formula; symmetry; case; theory; remark; result
tetragonal Y₂SiMoO₈; No. 82; (001) biaxial strain, ε = +2.4%; DFT (PBEsol); -; "lowest zone-center optical phonon frequency (negative if imaginary) 105.0 cm^-1; average ε∞ 4.757; mean long-wavelength refractive index 2.181; birefringence (ne − no) -0.100"
tetragonal CaLi₂Zn₂; No. 139; -; DFT (PBEsol); -; lowest zone-center optical phonon frequency (negative if imaginary) -75.39 cm^-1
trigonal RbMgRhCl₆; No. 149; -; r2SCAN+D3(BJ); -; "lowest zone-center optical phonon frequency (negative if imaginary) 62.13 cm^-1; average ε∞ 2.981; mean long-wavelength refractive index 1.726; birefringence (ne − no) -0.170"
Ca2AuO2Br; R-3m; -; DFT (PBEsol); -; "lowest zone-center optical phonon frequency (negative if imaginary) 70.51 cm^-1; average ε∞ 4.441; mean long-wavelength refractive index 2.107; birefringence (ne − no) -0.057"
β-Ti₃Au; -; -; MACE-MPA-0 (machine-learned potential); -; lowest zone-center optical phonon frequency (negative if imaginary) 98.30 cm^-1
monoclinic HfZrS₄; No. 15; -; rev-vdW-DF2; -; lowest zone-center optical phonon frequency (negative if imaginary) 60.69 cm^-1
monoclinic lead metavanadate (PbV₂O₆); No. 12; -; hybrid DFT (HSE06); -; lowest zone-center optical phonon frequency (negative if imaginary) 58.68 cm^-1
L12 Pt₃Pb; -; -; hybrid DFT (HSE06); -; lowest zone-center optical phonon frequency (negative if imaginary) 84.40 cm^-1
Ga3P2Sb; Cm; on the lattice of Ga3As2Sb; DFT (r2SCAN); -; lowest zone-center optical phonon frequency (negative if imaginary) 57.65 cm^-1
cubic titanium trialuminide; -; (001) biaxial strain, ε = +0.5%; PET-MAD-S 1.6 (machine-learned potential); -; lowest zone-center optical phonon frequency (negative if imaginary) 274.8 cm^-1
tetragonal Mg₂CuGaSe₄; No. 121; -; PET-OMat-S (machine-learned potential); -; lowest zone-center optical phonon frequency (negative if imaginary) 66.69 cm^-1
CoGe2; Cmce; -0.75% biaxial strain in the (001) plane; DFT (r2SCAN); -; lowest zone-center optical phonon frequency (negative if imaginary) 119.1 cm^-1
monoclinic CdMg₃S₂Te₂; No. 6; (001) biaxial strain, ε = -0.75%; DFT (r2SCAN); -; "lowest zone-center optical phonon frequency (negative if imaginary) 43.24 cm^-1; average ε∞ 4.907; mean long-wavelength refractive index 2.215"
stannite Cu2HgGeS4; I-42m; -2.25% uniaxial strain along [110]; DFT (r2SCAN); -; lowest zone-center optical phonon frequency (negative if imaginary) 42.97 cm^-1
MgSnAs2; Pna21; -; hybrid DFT (HSE06); -; lowest zone-center optical phonon frequency (negative if imaginary) 49.48 cm^-1
rhombohedral CdPbPAs; No. 160; -; PET-OMAD-S (machine-learned potential); "metallic, and in good metals electrons carry most of the heat; the lattice part leaves out scattering by electrons, so may be too high"; "lowest zone-center optical phonon frequency (negative if imaginary) 33.83 cm^-1; orientation-averaged phonon thermal conductivity at 300 K 4.724 W/(m·K); κL (⊥ c, 300 K) 5.695 W/(m·K); phonon thermal conductivity along the c-axis at 300 K 2.780 W/(m·K); lattice thermal conductivity (κxx + κyy + κzz)/3 at 300 K with one isotope per element 4.776 W/(m·K)"